Calculated properties

gas-phase dissociative electron attachment e⁻ + Ti(vinyl)(OMe)3 → Ti(vinyl)(OMe)2⁻ + OCH3 by B2GP-PLYP-D3(BJ)//ωB97X-D3(BJ) (remark: not checked against measurements; a ground state's spin is unsure) => thermodynamic threshold (T = 0 K) 4.19 eV
the gas-phase dissociative ionization e⁻ + TaCl3(OH) → TaCl2(OH) + Cl⁺ + 2 e⁻ by PBE0-D3(BJ)//ωB97X-D3(BJ) (remark: not checked against measurements; a ground state's spin is unsure) => thermodynamic threshold (T = 0 K) 17.32 eV
gas-phase dissociative ionization e⁻ + Ta(allyl)Cl4 → TaCl4⁺ + allyl + 2 e⁻ by PBE0-D3(BJ)//ωB97X-D3(BJ) (remark: not checked against measurements) => thermodynamic threshold (T = 0 K) 8.97 eV
gas-phase ion-pair formation e⁻ + GaMe2(NMe2) → GaMe2⁺ + NMe2⁻ + e⁻ by PBE0-D3(BJ)//ωB97X-D3(BJ) (remark: not checked against measurements) => thermodynamic threshold (T = 0 K) 8.78 eV
dissociative electron capture by gaseous GeH3(SH) to give GeH2(SH) + H⁻ by B2GP-PLYP-D3(BJ)//ωB97X-D3(BJ) (remark: not checked against measurements) => thermodynamic threshold (T = 0 K) 2.86 eV
gas-phase electron-impact dissociative ionization e + GaHCl → GaH⁺ + Cl + 2e by CCSD(T)//ωB97X-D3(BJ) (remark: not checked against measurements) => thermodynamic threshold (T = 0 K) 11.33 eV
the gas-phase dissociative ionization e⁻ + Te(SiH3)Cl → TeCl + SiH3⁺ + 2 e⁻ by CCSD(T)//ωB97X-D3(BJ) (remark: not checked against measurements) => thermodynamic threshold (T = 0 K) 10.58 eV
gas-phase dissociative ionization e⁻ + AsMe → As⁺ + CH3 + 2 e⁻ by B2GP-PLYP-D3(BJ)//ωB97X-D3(BJ) (remark: not checked against measurements; an atom's spin-orbit lowering may be too small) => thermodynamic threshold (T = 0 K) 11.99 eV
gas-phase electron-impact dissociative ionization e + PH2 → PH⁺ + H + 2e by CCSD(T)//ωB97X-D3(BJ) (remark: not checked against measurements) => thermodynamic threshold (T = 0 K) 13.37 eV
gas-phase dissociative electron attachment e⁻ + SiH3CH2SiH2Me → CH3SiH2CH2SiH2 + H⁻, parent molecule: 1,3-disilabutane by CCSD(T)//ωB97X-D3(BJ) (remark: not checked against measurements) => thermodynamic threshold (T = 0 K) 3.17 eV
dissociative electron capture by gaseous CCl2BrI to give CClBrI + Cl⁻ by PBE0-D3(BJ)//ωB97X-D3(BJ) (remark: not checked against measurements) => thermodynamic threshold (T = 0 K) -0.76 eV
reaction AsO2(g) + e⁻ → AsO⁺(g) + O⁻(g) + e⁻ by CCSD(T)//ωB97X-D3(BJ) (remark: not checked against measurements) => thermodynamic threshold (T = 0 K) 10.50 eV
WSF3 + F⁺ + 2e⁻ channel in the electron ionization of gas-phase WSF4 by ωB97M-V//ωB97X-D3(BJ) (remark: not checked against measurements) => thermodynamic threshold (T = 0 K) 22.74 eV
gas-phase ion-pair formation e⁻ + Si(OMe)(OEt) → Si(OEt)⁺ + OCH3⁻ + e⁻ by ωB97M-V//ωB97X-D3(BJ) (remark: not checked against measurements) => thermodynamic threshold (T = 0 K) 9.23 eV
the gas-phase dissociative ionization e⁻ + Sn(NMe2)4 → Sn(NMe2)3⁺ + NMe2 + 2 e⁻ by B2GP-PLYP-D3(BJ)//ωB97X-D3(BJ) (remark: not checked against measurements) => thermodynamic threshold (T = 0 K) 8.62 eV
the gas-phase dissociative ionization e⁻ + CFCl2Br → CFClBr⁺ + Cl + 2 e⁻ by CCSD(T)//ωB97X-D3(BJ) => thermodynamic threshold (T = 0 K) 11.28 eV
gas-phase dissociative electron attachment e⁻ + RhCp(PF3) → RhCp + PF3⁻ by ωB97M-V//ωB97X-D3(BJ) (remark: not checked against measurements; a ground state's spin is unsure) => thermodynamic threshold (T = 0 K) 2.12 eV
gas-phase dissociative ionization e⁻ + SeCl(NEtMe) → SeCl⁺ + NEtMe + 2 e⁻ by r2SCAN-D4//ωB97X-D3(BJ) (remark: not checked against measurements) => thermodynamic threshold (T = 0 K) 11.41 eV
W(CO)3⁻ formation from gaseous W(CO)4 by electron-induced dipolar dissociation with loss of CO⁺ by PBE0-D3(BJ)//ωB97X-D3(BJ) (remark: not checked against measurements) => thermodynamic threshold (T = 0 K) 14.18 eV
reaction MoF3Cl2(g) + e⁻ → MoF2Cl2⁺(g) + F⁻(g) + e⁻ by PBE0-D3(BJ)//ωB97X-D3(BJ) (remark: not checked against measurements) => thermodynamic threshold (T = 0 K) 9.43 eV
fragmentation of gas-phase CH3CF=CH2 into neutral CH3CFCH and the atomic hydrogen anion upon electron capture, parent molecule: 2-fluoropropene by r2SCAN-D4//ωB97X-D3(BJ) (remark: not checked against measurements) => thermodynamic threshold (T = 0 K) 4.01 eV
the gas-phase dissociative ionization e⁻ + CI3 → CI2 + I⁺ + 2 e⁻ by ωB97M-V//ωB97X-D3(BJ) (remark: not checked against measurements) => thermodynamic threshold (T = 0 K) 12.20 eV
ZrCl2 + Cl⁺ + 2e⁻ channel in the electron ionization of gas-phase ZrCl3 by PBE0-D3(BJ)//ωB97X-D3(BJ) (remark: not checked against measurements) => thermodynamic threshold (T = 0 K) 18.19 eV
gas-phase dissociative ionization e⁻ + Ga(NHMe) → Ga⁺ + NHMe + 2 e⁻ by PBE0-D3(BJ)//ωB97X-D3(BJ) (remark: not checked against measurements) => thermodynamic threshold (T = 0 K) 9.27 eV